Calculated properties

r²SCAN+rVV10 with HSE06 band edges gives As on Se's site in HfSe3 (P21/m) (site 2e at 0.61 0.25 0.83, in the growth that favours it most) a defect formation energy at the valence band maximum (q = +3) of 1.79 eV, a defect formation energy at the valence band maximum (q = +2) of 1.86 eV, a defect formation energy at the valence band maximum (q = +1) of 1.56 eV, a defect formation energy at the valence band maximum (q = 0) of 1.61 eV and a defect formation energy at the valence band maximum (q = -1) of 2.13 eV. r²SCAN with HSE06 band edges gives Zn replacing Al in alpha-Al₂O₃ (under the most favorable growth conditions for the defect) (remark: further charges may be stable) a defect formation energy at the valence band maximum (q = 0) of 2.25 eV and a defect formation energy at the valence band maximum (q = -1) of 4.29 eV. r²SCAN+rVV10 with HSE06 band edges predicts that Al on Zn's site in CdZn4Te4S (Imm2) (site 4d at 0 0.41 0.05, in the growth that favours it most) has a defect formation energy at the valence band maximum (q = +1) of -0.53 eV, a defect formation energy at the valence band maximum (q = 0) of 1.46 eV and a defect formation energy at the valence band maximum (q = -1) of 3.51 eV. r²SCAN with HSE06 band edges predicts that Fe at an interstitial site in ferroelectric orthorhombic HfO₂ (under the most favorable growth conditions for the defect) (remark: further charges may be stable) has a defect formation energy at the valence band maximum (q = -2) of 14.68 eV. r²SCAN with HSE06 band edges gives Sn replacing Bi in Bi1 O7 Y3 (P-1) (1b lattice site, (x, y, z) = (0, 0, 0.5), host decomposition phases as chemical reservoirs) (remark: further charges may be stable) a defect formation energy at the valence band maximum (q = -1) of 2.12 eV. r²SCAN+rVV10 with HSE06 band edges predicts that an Al vacancy in Al1 As2 In1 (R3m) (under the most favorable growth conditions for the defect) (remark: further charges may be stable) has a defect formation energy at the valence band maximum (q = +1) of 1.99 eV, a defect formation energy at the valence band maximum (q = 0) of 2.46 eV, a defect formation energy at the valence band maximum (q = -1) of 3.21 eV and a defect formation energy at the valence band maximum (q = -3) of 4.66 eV. r²SCAN with HSE06 band edges predicts that a Zr vacancy in Hf1 O8 Zr3 (I-42m) (Wyckoff site 2b, x = 0, y = 0, z = 0.5, growth conditions minimizing the defect formation energy) has a defect formation energy at the valence band maximum (q = -4) of 13.30 eV. r²SCAN+rVV10 with HSE06 band edges predicts that H at an interstitial site in Cu1 Te2 Y1 (P3m1) (under the most favorable growth conditions for the defect) has a defect formation energy at the valence band maximum (q = +1) of 1.48 eV and a defect formation energy at the valence band maximum (q = -1) of 2.01 eV.